[PBEsol+D3(BJ)] C20H14N2S6 (P21/c), at 4.5 GPa: theoretical band gap = 0.4 eV
[PET-OMAD-S (machine-learned potential)] Cd6LaSc (P4/mmm), +1.6% biaxial strain in the (001) plane: energy relative to the unstrained structure = 1.761 meV/atom, mean in-plane stress σ∥ (positive = tensile) = 0.798 GPa